First-principles data

r²SCAN+rVV10//rev-vdW-DF2 run on the reaction Ir(EtCp)(cod)* → Ir(cod)* + (EtCp)* on Ir(111) precovered with 5.6 CO per nm², 1.61 nm² cell, cod: 1,5-cyclooctadiene (remark: the same calculation in rev-vdW-DF2 missed its lab check on clean surfaces' barriers; the barrier may be too high, as the path starts above the reactants' lowest state; any barrier to entering the layer is left out; DFT didn't follow the whole path) finished: energy of the transition state relative to the gas-phase reactant = -0.52 eV
optB88-vdW//rev-vdW-DF2 run on reaction SiH3CH3* → CH3* + SiH3* on Si-terminated tetragonal MoSi2(112) precovered with 6.5 Br per nm², surface cell area 1.24 nm² (remark: the same calculation in rev-vdW-DF2 missed its lab check on clean surfaces' barriers; the layer has a lower arrangement that the search missed; the surface itself rearranges; the layer rearranges into a higher form than its reference, and a lower one may exist) finished: energy of the transition state relative to the gas-phase reactant = 2.09 eV, energy of the transition state less that on the clean surface, both relative to the gas = 1.12 eV
rev-vdW-DF2 run on the reaction MoCp2Cl2* → MoCp2Cl* + Cl* on Mo(110) precovered with 11.4 H per nm², 1.75 nm² cell (remark: this method missed its lab check on clean surfaces' barriers; any barrier to entering the layer is left out) finished: energy of the transition state relative to the gas-phase reactant = -2.29 eV
optB88-vdW//rev-vdW-DF2 run on decomposition of surface-bound CH3CH(CH3)OH to surface-bound CH3CH(CH3)O and H on Rh(111) with 3.0 coadsorbed CH2CHCH2 per nm², surface cell area 1.01 nm² (remark: the same calculation in rev-vdW-DF2 missed its lab check on clean surfaces' barriers; any barrier to entering the layer is left out) finished: energy of the transition state relative to the gas-phase reactant = -0.02 eV
RPBE//rev-vdW-DF2 run on HCOOH(a) → HCO(a) + OH(a) on Ru(0001) precovered with 2.9 × 10¹⁴ CH2CHCH2/cm², surface cell area 1.02 nm² (remark: any barrier to entering the layer is left out) finished: energy of the transition state relative to the gas-phase reactant = 0.49 eV
r²SCAN+rVV10//rev-vdW-DF2 run on the reaction SiH2I2* → SiH2I* + I* on Si-terminated NbSi2(10-12) precovered with 5.2 I per nm², 1.53 nm² cell (remark: the same calculation in rev-vdW-DF2 missed its lab check on clean surfaces' barriers; a lower path, on which other bonds change too, may exist) finished: energy of the transition state relative to the gas-phase reactant = 0.52 eV
r²SCAN+rVV10//rev-vdW-DF2 run on the reaction SiH3CH3* → CH3* + SiH3* on Si-terminated tetragonal WSi2(112) precovered with 8.0 Cl per nm², 1.24 nm² cell (remark: the same calculation in rev-vdW-DF2 missed its lab check on clean surfaces' barriers; the layer has a lower arrangement that the search missed; the surface itself rearranges; counts from the reactant's rearranged layer; the top may be too high, as its layer is in a higher form than the reactant's; may include a further rebuilding of the surface; only an estimate, as no saddle converged) finished: energy of the transition state relative to the gas-phase reactant = 2.87 eV, energy of the transition state less that on the clean surface, both relative to the gas = 2.00 eV
r²SCAN+rVV10//rev-vdW-DF2 run on the reaction SiH3N(CH3)2* → SiH2N(CH3)2* + H* on Si-terminated IrSi(011) (axes b < a < c) precovered with 7.6 Cl per nm², 1.57 nm² cell (remark: the same calculation in rev-vdW-DF2 missed its lab check on clean surfaces' barriers; the layer rearranges into a higher form than its reference, and a lower one may exist; any barrier to entering the layer is left out) finished: energy of the transition state relative to the gas-phase reactant = -0.06 eV
RPBE//rev-vdW-DF2 run on the reaction RuCl4* → RuCl3* + Cl* on Al-terminated RuAl(100) precovered with 14.9 Al per nm², 1.07 nm² cell (remark: the saddle has no imaginary mode on a rigid slab; the layer is metastable; the saddle is mainly another motion than the bond's breaking) finished: energy of the transition state relative to the gas-phase reactant = -4.28 eV, energy of the transition state less that on the clean surface, both relative to the gas = 0.75 eV
RPBE//rev-vdW-DF2 run on reaction Ni(Me-amd)2* → Ni(CH3NC(CH3)NCH2)(Me-amd)* + H* on Ni/Si-terminated NiSi(111) precovered with 2.6 N(CH3)2 per nm², 1.54 nm² cell, Me-amd: N,N'-dimethylacetamidinate (remark: the surface itself rearranges; the layer rearranges into a higher form than its reference, and a lower one may exist; only an estimate, as no saddle converged) finished: energy of the transition state relative to the gas-phase reactant = 2.28 eV, energy of the transition state less that on the clean surface, both relative to the gas = 3.24 eV
r²SCAN+rVV10//rev-vdW-DF2 run on cleavage of AlI3* into AlI2* and I* on the (111) face of Al/Sc-terminated Al3Sc predosed with 2.5 Me-amd per square nanometre, 2.03 nm² cell, Me-amd: N,N'-dimethylacetamidinate (remark: the same calculation in rev-vdW-DF2 missed its lab check on clean surfaces' barriers) finished: energy of the transition state relative to the gas-phase reactant = -2.00 eV